First-principles data

According to r2SCAN+rVV10, rhombohedral SiCl3 (space group R-3) (under biaxial strain of -0.8% in the (0001) plane) has an electron effective mass of 1.64 m_0.
According to r²SCAN, monoclinic YScTl2Te4 (space group P2/m) (remark: doubtful) has an electron effective mass of 0.75 m_0.
At the r²SCAN level, trigonal Sr5PbSe6 (space group P-31m) shows an electron effective mass of 1.13 m_0.
At the AK13 level, rhombohedral Mg3Al2S6 (space group R3) shows an electron effective mass of 1.52 m_0.